Simulation summary

## single Cr adatom at a close-packed step of W(110)
RPBE results
remark: functionals disagree on its spin
energy at the step's foot relative to the terrace: -0.384 eV

## quartz (SiO2) (space group P3_221), Al_{Si}-Zr_{Si} complex, net spin 2 μB at charge +1 and 1 μB at charge 0, in a metastable form at charge +1
HISS results
remark: the same atoms are lower as another defect; a real capture probably passes through an excited state; such barriers missed their lab check, and real ones can be far lower
classical capture barrier from the configuration-coordinate curves (hole capture at charge 0): 0.13 eV

## amorphous InGaZnO4 with 6.9 OH/nm², band of the antisymmetric Si-C stretch of CH3 bonded to Si (mixed with the rock of CH3 bonded to Si; skeletal bend at Si bonded to two C, N and O; one mode per cell) at the reacting site before the step O-H* + O-SiMe2(NMe2)* → (O)2SiMe2* + HNMe2 (earlier: SiMe2(NMe2)2 binds at O-H and loses NMe2 as HNMe2), 1.2 nm² cell
DFT (PBEsol) results
remark: such values missed their lab check in r2SCAN+rVV10; one small patch, and a learned potential made the glass
harmonic wavenumber: 780 cm-1

## P-substituted CdTe (F-43m, 6.25% P occupancy on the Te site, 9.0×10²⁰ cm⁻³), periodic array of neutral dopants, at the undoped r2SCAN+rVV10 lattice, no spin-orbit coupling
TASK on r2SCAN geometries results
remark: the same calculation in HSE06 missed its lab check
rise of the absorption edge (undoped host with as many holes in rigid bands): 0.362 eV
optical effective mass (undoped host with as many holes in rigid bands): 0.640 m_e
unscreened plasma energy (undoped host with as many holes in rigid bands): 1.39 eV